Simulation summary

At the HSE06 level, a Ga vacancy near the interface of SiO2 on the polar faces of GaN (5.9 Å into the GaN from interface 1, the Ga face, (0001), of GaN against SiO2, at a site bonded to 4 N) (remark: one site in one model; this method missed its lab check) shows an isotropic N-14 hyperfine coupling of the atom with the most spin (charge state -1) of 19.1 MHz.
According to HSE06, Ca on Al's site next to a vacancy of N in wurtzite AlN in P63mc (charge +1, spin 1/2, about Cs symmetry, nucleus: Al with 3 N at 1.82 to 1.84 Å, 3.75 Å from the atom with the most spin) has a quadrupole coupling eQVzz/h of ²⁷Al of 25.7 MHz, a field-gradient asymmetry η of 0.05, a net spin on the atom (in its Voronoi cell) of 0.061 electrons, a net s spin on the atom (in its PAW sphere) of -0.001 electrons, a net p spin on the atom (in its PAW sphere) of 0.003 electrons and a net d spin on the atom (in its PAW sphere) of 0.003 electrons.
At the ωB97M-V with measured sublimation enthalpies level, WCl6(g) + 3 HCOOH(g) → W(s) + 3 CO2(g) + 6 HCl(g) (remark: this method missed its lab check) shows a reaction enthalpy at 298 K of -0.75 eV.
At the optB88-vdW//rev-vdW-DF2 level, CHNC adsorbed on the Al/Ru-terminated RuAl(110) surface (remark: the same calculation in rev-vdW-DF2 missed its lab check) shows a formation energy (against CH4(g), NH3(g) and H2(g)) of 3.32 eV.
According to harmonic transition-state theory on RPBE//rev-vdW-DF2, Zr(CH3)F3* → ZrF3* + CH3* on D0₂₃ ZrAl3(110) (Al-terminated) has a log10 of the forward rate constant in s⁻¹ (200 °C) of 6.8, a log10 of the forward rate constant in s⁻¹ (300 °C) of 8.0, a log10 of the forward rate constant in s⁻¹ (400 °C) of 8.9 and a log10 of the backward rate constant in s⁻¹ (300 °C, per site at unit coverages) of 8.9.
According to r2SCAN ΔSCF on r2SCAN+rVV10 geometries, an F atom (bonded to C, and to Zr of the surface; F-C 1.44 Å, F-surface Zr 2.56 Å; one of 2 alike) of intact adsorbed hexafluorobutadiene on bare monoclinic-phase ZrO2 (-111) substrate (coverage 0.75 per nm²) (remark: its lab check passed, but had no case like this; at best metastable, as a reacted form is lower) has a core-level F 1s binding energy (from the vacuum level of the adsorbate-free surface, calibrated to one measured line) of 691.77 eV.
According to RPBE-D3//r2SCAN+rVV10, TaCl5 adsorbed on the clean GaAs(110) surface (coverage 0.74 per nm², intact) (remark: the same calculation in r2SCAN+rVV10 missed its lab check) has an adsorption energy (negative if bound) of -1.37 eV.
According to r²SCAN, an O atom (bonded to 2 In and 1 Ga; 3.84 Å from the defect) at an O vacancy holding two H (charge +2; as one H on metal and a hydroxyl; the missing O was bonded to 2 In and 2 Ga; nearest metals Ga at 2.0 Å, In at 2.3 Å, Ga at 2.3 Å, In at 3.0 Å and In at 3.3 Å) in a-In-Ga-O (cation ratio In:Ga = 1:1) (remark: not checked against measurements; a learned potential made the glass; without the cell's charged background, about 0.2 eV higher per unit of positive charge; with the core hole its sign may differ) has an initial-state O 1s binding-energy shift (relative to its element's mean in the defect-free film) of -0.50 eV and an initial-state O 1s binding-energy shift (relative to the same atom without the defect) of 0.06 eV.